Simulation summary

When Ca2Cu9Zn3 (space group No. 21) is calculated with r2SCAN, the mean Bader basin volume (Ca) is 12.3 Å³, the mean Bader basin volume (Cu) is 15.0 Å³ and the mean Bader basin volume (Zn) is 13.9 Å³. When NiRh4Ir4 (space group I4/mmm) is calculated with r2SCAN, the mean Bader charge (Ni) is 0.30 e, the mean Bader charge (Rh) is 0.04 e and the mean Bader charge (Ir) is -0.12 e. We ran r2SCAN+rVV10 on Eu3SbBr3 (space group No. 221) and found that its net moment is 3.00 μB per atom. We ran r2SCAN+rVV10 on C13H9NO2 (space group No. 4) and found that its hole mass (along b) is 8.6 m_e.